According to rev-vdW-DF2, Ru(Me-amd)2 adsorbed on Ru(10-15) (Me-amd: N,N'-dimethylacetamidinate) (remark: this method missed its lab check) has a formation energy (against Ru(s), CH4(g), NH3(g) and H2(g)) of 4.80 eV.